DFT results

formula	symmetry	method	remark	result
AgH<sub>4</sub>WNTe<sub>4</sub>	I-4, #82	HSE06+D3	-	calculated lowest direct band-gap energy E<sub>dir</sub> 1.345 eV; median optical transition energy 3.162 eV
CaTiCl6	R-3	PBEsol	-	c<sub>13</sub> 14.91 GPa; c<sub>33</sub> 39.44 GPa; c<sub>44</sub> 19.00 GPa; median optical transition energy 6.133 eV; Poisson's ratio from the Hill-averaged bulk and shear moduli 0.238; speed of sound (longitudinal, polycrystalline) 3.762 km/s
Ga<sub>2</sub>AlNAs<sub>2</sub>	P3m1, #156	SevenNet-0 (machine-learned potential)	-	mean atomic volume 19.6 Å³/atom
Ag<sub>7</sub>Al	Fm-3m, #225	LDA	doubtful: it includes the strain energy of another functional's geometry	formation energy -0.03 eV atom⁻¹